Simulation summary

Formula & Case & Theory & Remark & Atoms-in-molecules (AIM) charge of the reacting H atom at the transition state [e] & Atoms-in-molecules (AIM) charge of the reacting Hf atom at the transition state [e] & Atoms-in-molecules (AIM) charge of the reacting C atom at the transition state [e] \\
\hline
non-crystalline SiO$_{2}$ with 4.1 surface OH groups per square nanometer & reaction O-H* + Hf(MeCp)2Me2 → O-Hf(MeCp)2Me* + CH4 (Hf(MeCp)2Me2 = dimethylbis(methylcyclopentadienyl)hafnium), 1.45 nm² of surface per supercell & r2SCAN+rVV10 & one patch of a glass that a learned potential made; the slab has a lower form & 0.50 & 2.17 & -0.48 \\